Relaxed structures from a DFT study of a Ge dangling bond (backed by two Si and one Ge) near the interface of SiO2 on relaxed Si0.5Ge0.5(001)

They can include metastable forms and reference structures, such as a clean host or a free molecule. Learned potentials proposed many of the starting structures, and made any amorphous part.

A reaction's end (ClGe47H5O72Si89), relaxed in HSE06:
214
Lattice="11.1006 0 0 0 11.1006 0 0.0499 0.6202 30.3851" pbc="T T T"
H 2.132 9.859 0.025
H 1.417 10.042 0.092
O 10.332 5.56 0.165
O 10.933 0.414 0.399
O 5.68 9.295 0.447
Ge 6.756 1.209 0.544
Ge 1.595 7.093 0.571
O 3.775 11.02 0.624
Si 1.004 1.475 0.832
Si 4.706 4.783 0.775
Si 6.618 6.291 0.812
Si 9.949 10.28 0.839
Si 9.498 4.433 0.983
Si 5.919 8.328 1.746
Si 2.788 0.36 1.881
Ge 5.683 2.934 1.956
Si 2.863 5.658 2.007
Ge 0.16 8.588 1.971
Si 8.263 0.149 2.103
Ge 11.016 3.04 2.153
Si 8.205 5.657 2.399
Ge 4.242 7.216 3.245
Si 1.587 9.926 3.343
Ge 4.175 1.622 3.361
Si 1.471 4.344 3.425
Ge 9.771 7.185 3.397
Si 7.016 9.736 3.372
Ge 9.629 1.569 3.499
Si 6.95 4.173 3.612
Ge 0.07 0.129 4.74
Si 2.885 8.546 4.745
Ge 5.564 11.182 4.697
Si 2.826 2.984 4.801
Ge 0.053 5.722 4.784
Ge 5.518 5.698 4.769
Si 8.412 8.528 4.826
Si 8.352 2.919 4.968
Ge 1.492 7.136 6.143
Ge 7.019 7.076 6.146
Ge 1.464 1.548 6.159
Ge 6.963 1.459 6.205
Si 9.754 4.346 6.208
Si 4.141 4.356 6.201
Si 4.19 9.884 6.168
Si 9.765 9.892 6.183
Ge 5.615 8.524 7.534
Ge 0.068 2.971 7.562
Ge 5.577 2.96 7.55
Si 2.791 5.706 7.569
Si 8.365 5.685 7.566
Ge 0.07 8.528 7.563
Si 2.821 11.232 7.551
Si 8.38 11.21 7.574
Ge 9.738 1.548 8.938
Si 7.013 4.312 8.942
Ge 4.182 7.114 8.924
Ge 9.723 7.107 8.941
Si 7.014 9.87 8.947
Ge 4.162 1.554 8.95
Si 1.454 4.336 8.956
Si 1.475 9.884 8.961
Si 2.817 2.982 10.328
Si 8.385 2.958 10.318
Ge 0.02 5.67 10.331
Ge 5.584 5.685 10.309
Si 2.832 8.511 10.332
Si 8.348 8.515 10.322
Ge 0.059 11.247 10.346
Ge 5.609 11.248 10.329
Ge 1.474 1.591 11.743
Ge 7.032 1.577 11.731
Si 4.172 4.338 11.707
Si 9.718 4.303 11.726
Ge 1.461 7.069 11.705
Ge 6.986 7.102 11.714
Si 4.197 9.878 11.702
Si 9.708 9.872 11.682
Ge 11.094 8.477 13.028
Ge 5.624 3.044 13.095
Si 2.795 5.64 13.119
Si 8.336 5.664 13.069
Ge 5.559 8.504 13.123
Si 8.393 11.236 13.094
Si 2.871 11.257 13.071
Ge 0.052 3.002 13.155
Si 1.415 9.879 14.306
Ge 9.73 6.999 14.446
Si 7.049 9.844 14.447
Ge 4.278 1.578 14.461
Ge 9.722 1.573 14.512
Si 6.96 4.442 14.547
Ge 4.089 7.087 14.506
Si 1.474 4.319 14.605
Si 8.339 3.031 15.842
Si 2.635 8.517 15.766
Si 8.403 8.46 15.795
Ge 0.104 11.213 15.801
Ge 5.732 11.239 15.843
Si 2.843 2.863 15.926
Ge 0.069 5.739 16.002
Ge 5.533 5.83 15.992
Ge 3.765 10.254 16.894
Si 2.03 0.847 17.002
Si 10.206 9.406 16.977
Si 0.843 7.755 17.132
Si 7.143 1.562 17.189
Si 4.231 4.256 17.276
Si 6.973 7.312 17.289
Ge 9.839 4.152 17.364
H 10.827 3.078 17.842
O 8.361 0.922 18.113
O 7.668 6.2 18.24
O 6.388 8.452 18.328
Si 5.498 2.631 18.439
O 3.284 5.065 18.391
H 3.954 9.873 18.356
O 9.799 9.842 18.516
O 1.839 0.748 18.661
O 4.33 1.553 18.847
O 1.052 7.655 18.781
Si 8.813 5.455 19.095
Si 8.913 10.991 19.225
Si 2.895 1.551 19.589
Si 2.365 4.582 19.638
O 0.883 5.191 19.551
O 9.84 6.593 19.643
O 2.233 3.004 19.655
O 6.17 3.11 19.832
Si 6.552 9.081 19.811
Si 0.337 6.682 19.859
O 7.596 10.306 19.875
O 9.853 0.654 20.319
O 5.106 9.606 20.347
O 8.101 4.771 20.386
Si 6.665 4.212 20.884
O 5.542 5.37 20.939
O 7.052 7.949 20.872
O 3.163 1.03 21.078
O 2.966 5.007 21.063
O 3.89 7.418 21.136
O 0.668 7.122 21.371
Si 4.177 5.899 21.603
Si 4.321 8.906 21.587
Si 10.421 11.392 21.799
O 9.949 9.87 22.02
O 3.027 9.734 22.051
O 0.919 11.42 22.069
O 6.817 3.477 22.299
Si 2.516 11.261 22.263
Si 6.832 7.945 22.477
O 5.429 8.721 22.777
O 9.731 1.257 22.88
O 6.819 6.442 23.048
Si 0.528 6.888 22.96
O 4.175 5.78 23.213
O 8.02 8.661 23.245
O 10.992 5.452 23.318
Si 9.542 9.098 23.364
O 10.619 7.949 23.607
O 3.066 0.634 23.707
O 1.948 7.036 23.696
Si 6.492 3.057 23.817
O 5.088 2.287 23.94
Si 9.198 1.962 24.223
O 9.686 3.472 24.164
O 7.59 1.975 24.285
Si 3.195 6.3 24.394
Si 10.047 4.972 24.535
Si 7.125 5.922 24.553
O 9.534 10.033 24.642
O 6.526 4.42 24.709
O 8.724 5.873 24.711
Si 4.022 1.405 24.767
O 2.751 5.026 25.264
O 3.932 7.371 25.342
O 9.739 1.279 25.586
O 3.093 2.44 25.576
O 6.509 6.988 25.608
O 10.819 5.018 25.943
Si 10.104 10.837 25.876
O 4.743 11.529 25.855
O 0.612 10.668 25.969
Si 3.127 3.866 26.31
Si 5.178 7.563 26.355
O 5.232 9.12 26.803
O 4.543 4.141 27.028
Si 4.508 10.54 27.135
O 9.428 10.24 27.223
O 2.903 10.358 27.244
Si 1.408 10.892 27.363
O 2.061 3.833 27.494
Si 10.541 4.971 27.521
O 1.282 1.345 27.732
O 4.992 6.651 27.673
O 9.044 5.485 27.873
O 10.745 3.468 28.118
Si 5.124 5.118 28.17
O 0.491 5.996 28.215
Si 1.126 2.825 28.311
O 6.657 4.641 28.357
O 0.602 10.052 28.484
Si 10.129 9.67 28.562
O 5.016 11.145 28.572
O 10.131 8.075 28.753
Si 7.933 5.344 29.036
Si 0.061 6.997 29.404
O 4.377 4.998 29.6
H 7.606 2.334 29.742
O 7.415 6.747 29.701
O 9.378 10.333 29.823
O 1.584 2.813 29.852
Cl 3.393 8.454 29.865
O 8.556 4.409 30.221
Si 5.2 11.31 30.204

A reaction's end (ClGe47H3O72Si89), relaxed in HSE06:
212
Lattice="11.1006 0 0 0 11.1006 0 0.0499 0.6202 30.3851" pbc="T T T"
O 10.284 5.58 0.122
O 10.976 0.364 0.345
O 5.619 9.313 0.443
Ge 6.672 1.209 0.518
Ge 1.558 7.136 0.547
O 3.614 10.955 0.504
Si 4.679 4.803 0.734
Si 0.988 1.476 0.794
Si 6.599 6.304 0.773
Si 9.942 10.285 0.814
Si 9.471 4.439 0.942
Si 5.896 8.334 1.722
Si 2.747 0.339 1.832
Ge 5.641 2.951 1.927
Si 8.236 0.169 2.049
Si 2.837 5.685 1.962
Ge 0.124 8.597 1.953
Ge 10.989 3.042 2.105
Si 8.179 5.658 2.362
Ge 4.226 7.218 3.217
Ge 4.148 1.605 3.311
Si 7.009 9.745 3.332
Si 1.56 9.923 3.315
Si 1.452 4.348 3.373
Ge 9.745 7.18 3.369
Ge 9.601 1.579 3.458
Si 6.924 4.177 3.58
Ge 0.044 0.136 4.702
Si 2.801 2.978 4.75
Ge 0.036 5.718 4.746
Ge 5.497 5.701 4.74
Si 2.867 8.548 4.713
Ge 5.549 11.183 4.656
Si 8.392 8.531 4.793
Si 8.331 2.925 4.934
Ge 1.439 1.555 6.12
Ge 1.472 7.136 6.106
Ge 6.997 7.082 6.114
Si 4.172 9.89 6.132
Si 9.745 9.895 6.149
Ge 6.942 1.462 6.168
Si 4.117 4.35 6.158
Si 9.734 4.351 6.173
Ge 0.047 2.975 7.528
Ge 5.556 2.962 7.513
Si 2.771 5.704 7.53
Si 8.347 5.691 7.53
Ge 0.052 8.531 7.527
Ge 5.594 8.529 7.501
Si 2.8 11.239 7.511
Si 8.36 11.213 7.539
Ge 4.142 1.557 8.914
Ge 9.718 1.55 8.903
Si 1.435 4.339 8.921
Si 6.993 4.316 8.904
Ge 4.162 7.114 8.887
Ge 9.705 7.112 8.907
Si 1.458 9.888 8.923
Si 6.995 9.874 8.913
Si 2.8 2.986 10.293
Si 8.366 2.963 10.282
Ge 5.567 5.689 10.273
Ge 11.103 5.675 10.296
Si 2.814 8.514 10.295
Si 8.331 8.519 10.287
Ge 0.042 11.25 10.31
Ge 5.591 11.253 10.295
Si 9.692 9.876 11.647
Ge 1.458 1.594 11.708
Ge 7.014 1.581 11.697
Si 4.155 4.342 11.672
Si 9.7 4.308 11.691
Ge 1.444 7.074 11.67
Ge 6.968 7.107 11.679
Si 4.18 9.881 11.666
Si 8.32 5.669 13.035
Ge 11.078 8.482 12.995
Si 2.855 11.262 13.036
Ge 0.036 3.007 13.12
Ge 5.607 3.049 13.061
Si 2.779 5.645 13.085
Ge 5.543 8.509 13.088
Si 8.377 11.241 13.059
Si 1.4 9.884 14.272
Ge 4.263 1.582 14.428
Ge 9.713 7.004 14.413
Si 7.034 9.849 14.414
Ge 9.707 1.578 14.476
Si 6.945 4.448 14.514
Ge 4.075 7.092 14.473
Si 1.459 4.324 14.569
Si 2.621 8.523 15.732
Si 8.325 3.036 15.807
Si 8.388 8.465 15.764
Ge 0.09 11.219 15.766
Ge 5.719 11.245 15.812
Si 2.829 2.869 15.892
Ge 0.055 5.745 15.966
Ge 5.52 5.838 15.96
Si 10.193 9.412 16.944
Ge 3.751 10.26 16.861
Si 2.016 0.854 16.968
Si 0.829 7.76 17.097
Si 7.132 1.569 17.158
Si 4.22 4.261 17.241
Ge 9.828 4.156 17.327
Si 6.96 7.318 17.261
H 10.817 3.083 17.804
O 8.354 0.933 18.081
O 7.656 6.201 18.206
O 6.381 8.454 18.306
H 3.941 9.877 18.323
Si 5.486 2.637 18.407
O 3.273 5.072 18.356
O 9.788 9.85 18.483
O 1.825 0.757 18.627
O 1.04 7.66 18.747
O 4.318 1.556 18.81
Si 8.803 5.457 19.059
Si 8.905 11 19.193
O 0.875 5.196 19.521
Si 2.884 1.557 19.555
O 2.227 3.011 19.624
Si 2.358 4.59 19.605
O 9.829 6.595 19.608
O 6.15 3.116 19.804
Si 0.325 6.687 19.825
Si 6.546 9.09 19.787
O 7.586 10.319 19.841
O 9.845 0.659 20.29
O 8.093 4.768 20.349
O 5.1 9.616 20.32
Si 6.658 4.213 20.854
O 5.54 5.377 20.916
O 7.054 7.969 20.854
O 3.153 1.034 21.043
O 2.962 5.018 21.028
O 3.887 7.427 21.104
O 0.655 7.13 21.337
Si 4.173 5.909 21.572
Si 4.314 8.915 21.56
Si 10.411 11.399 21.771
O 3.019 9.742 22.023
O 9.931 9.882 22.004
O 0.909 11.423 22.037
Si 2.507 11.269 22.231
O 6.818 3.476 22.267
Si 6.826 7.964 22.46
O 5.418 8.733 22.752
O 9.727 1.27 22.851
Si 0.52 6.899 22.926
O 6.816 6.458 23.023
O 4.165 5.791 23.182
O 8.003 8.687 23.24
O 10.995 5.46 23.292
Si 9.532 9.11 23.351
O 10.601 7.951 23.573
O 3.054 0.65 23.673
O 1.942 7.061 23.656
Si 6.493 3.06 23.787
O 5.09 2.29 23.907
O 9.688 3.483 24.14
Si 9.202 1.972 24.198
O 7.594 1.984 24.265
Si 3.183 6.319 24.358
Si 10.047 4.983 24.509
Si 7.122 5.928 24.525
O 9.551 10.033 24.637
Si 4.011 1.421 24.732
O 6.523 4.426 24.674
O 8.721 5.881 24.681
O 2.727 5.05 25.228
O 3.927 7.385 25.308
O 3.086 2.468 25.532
O 9.756 1.289 25.555
O 6.503 6.988 25.585
O 4.724 11.545 25.824
O 10.817 5.035 25.918
Si 10.116 10.849 25.866
O 0.617 10.662 25.988
Si 3.116 3.891 26.27
Si 5.172 7.576 26.322
O 5.235 9.136 26.757
O 4.536 4.173 26.978
Si 4.5 10.547 27.098
O 2.901 10.35 27.221
O 9.445 10.277 27.224
Si 1.418 10.908 27.377
O 2.064 3.859 27.467
Si 10.538 4.977 27.496
O 4.976 6.679 27.65
O 1.322 1.372 27.698
O 9.04 5.49 27.846
O 10.745 3.47 28.081
Si 5.111 5.14 28.13
O 0.488 5.994 28.202
Si 1.134 2.846 28.282
O 6.643 4.661 28.312
O 0.618 10.127 28.548
O 5.008 11.148 28.535
Si 10.148 9.7 28.559
O 10.161 8.099 28.692
Si 7.92 5.351 29.001
Si 0.049 7.006 29.378
O 4.361 5.01 29.559
H 7.488 2.331 29.689
O 7.404 6.756 29.667
O 1.574 2.837 29.828
Cl 3.283 8.602 29.837
O 9.354 10.315 29.817
O 8.528 4.405 30.186
Si 5.107 11.302 30.173
